Computed values

In3AlN4 (R3m)
functional: HISS
calculated energy band gap: 1.93 eV